Formula	Symmetry	Case	Method	Remark	Highest zone-center phonon frequency [cm-1]
ZrWN₂	#174	-	PBEsol	without LO-TO splitting	715
Sn₂TiSe₄S₂	#12	-	rVV10	without LO-TO splitting	293
SiGeO₄	#30	-	PBEsol	without LO-TO splitting	843
InGa₂Al₃As₆	#25	-	PBEsol	without LO-TO splitting	367
HfTi₂O	#65	-	MACE-MPA-0 (machine-learned potential)	without LO-TO splitting	393
IrPtCu₂	#99	-	HSE06	without LO-TO splitting	231
CuSnBi	#216	1.5 GPa	PBEsol	without LO-TO splitting	119
In5PAs2Sb2	C2/m	-	PET-OMat-S (machine-learned potential)	without LO-TO splitting	193
MgCoGe	#129	-	HISS	without LO-TO splitting	319
GeVTe₃	#148	-	rVV10	without LO-TO splitting	264
Mo₃WN₄	#187	uniaxial [112̄0] strain of +1.6%, laterally clamped	r2SCAN	without LO-TO splitting	581
HfZrC	#156	-	HSE06	without LO-TO splitting	577